At the r2SCAN meta-GGA level, interstitial Co in wolframite-type ScNbO4 (P2/c) shows a single-atom cobalt binding energy in the host of -2.66 eV, a change in cell volume induced by one extra cobalt atom of 8.8 Å³ and a net cell magnetic moment change ΔM for one added Co atom of 1 μ_B.